La2AsTe in No. 166 was studied in vdW-DF3-opt1, where its E_f equals -1.66 eV/atom.